DFT results

When a substitutional Zr impurity at the In site in InSb (1-in-16 replacement) is calculated with r2SCAN+D3(BJ) (remark: doubtful), the substitutional energy is 0.86 eV. When a neutral Pt vacancy in Pd₃Pt₃Ge₂Si (space group P3) (periodic cell with 27 atoms) is calculated with OFR2, the D(E) averaged from about 0.4 eV below to about 0.4 eV above EF is 0.241 states/eV per atom. We ran HSE12 on neutral Si on the Nb site (site 1 of 3) in Nb₁₀Si₆C (space group P3̄1m) (periodic cell with 34 atoms) and found that its D(E) averaged from about 0.4 eV below to about 0.4 eV above EF is 0.332 states/eV per atom. We ran GGA-PBEsol on the (0 1 0) Ni₄PtFe₂ surface (space group Cm) (t_film = 6.4 Å) and found that its surface formation energy is 2.52 J/m². When the (0 1 0) Fe₂LaC₂ surface (space group Fddd) (t_film = 4.3 Å) is calculated with r²SCAN, the mean nearest-neighbour (NN) spacing is 1.984 Å, the height difference between the highest and lowest nuclei in the film is 2.878 Å and the minimum distance between any two atoms is 1.788 Å. We ran r2SCAN+SOC on a substitutional Si impurity at the Ga site in GaLa₃ (space group P6₃/mmc) (1-in-6 replacement) and found that its D(E) averaged from about 0.4 eV below to about 0.4 eV above EF is 0.969 states/eV per atom. We ran GGA-PBEsol on FeTa₅ (space group P4/mmm) and found that its mean atomic volume is 16.4 A^3/atom. As measured, undoped Ca2SnO4 (Pbam) has a band gap of 5.05 eV. We ran B3LYP on Rh substituting for Ca in Ca2SnO4 (space group Pbam) (1 in 8) (remark: doubtful) and found that its calculated largest spacing between adjacent energy levels near the Fermi level is 2.925 eV.